Computed values

A neutral Te-on-In antisite in a sheet of AuInTe2 (32-atom cell) was studied in vdW-DF-C09, where its ionization potential equals 4.70 eV.
As_S in a sheet of SnSSe (1/12 substitution) was studied in GGA-PBEsol, where its ionization potential equals 6.03 eV.
Within GGA-PBEsol, a neutral N vacancy in a sheet of GaBNP (32-atom cell) (remark: doubtful) is found to have an ionization potential of 4.05 eV.
the KTlS (100) surface (P2₁/m) (16.7 Å thick) was studied in r²SCAN, where its ionization potential equals 3.47 eV.
Within GGA-PBEsol, a slab model of the (001) surface of Ba₂CuP₂O₈ (thickness: approx. 13 Å) (remark: not the ground state) is found to have an ionization potential of 5.00 eV.
Within GGA-PBEsol, the LaYO₄ (010) surface (Cm) (7.9 Å thick) is found to have an ionization potential of 3.96 eV.
Within GGA-PBEsol, the (100) surface of Na4LiI5 (Immm) (8.9 Å film) is found to have an ionization potential of 5.71 eV.
The (11-20) surface of YAgS2 (P3m1) (10.0 Å film) was studied in GGA-PBEsol, where its ionization potential equals 5.07 eV.
Within N12, the InCdBr₃ (010) surface (Pnma) (8.1 Å thick) is found to have an ionization potential of 5.79 eV.
A freestanding sheet of ZrW₂O₈ (P3̄m1) (thickness of 2 layers) was studied in r2SCAN+D3(BJ), where its ionization potential equals 9.35 eV.
Within GGA-PBEsol, the (100) surface of Zn2GaNO2 (Cmc21) (14.4 Å film) is found to have an ionization potential of 5.73 eV.
Within r2SCAN+SOC, the BiF₃ (0001) surface (P3̄c1) (7.2 Å thick) is found to have an ionization potential of 8.64 eV.
the InGa₂As₃ (110) surface (C222₁) (16.5 Å thick) was studied in r²SCAN, where its ionization potential equals 4.81 eV.
Within BEEF-vdW, the (11-20) surface of InBSb2 (P3m1) (4.0 Å film) is found to have an ionization potential of 5.12 eV.
Within GGA-PBEsol, the BaSrCa₂Sb₂O (100) surface (I4mm) (9.6 Å thick) is found to have an ionization potential of 2.57 eV.
Within TASK, a freestanding sheet of InSbS₃ (C2/m) (number of layers: 1) is found to have an ionization potential of 6.06 eV.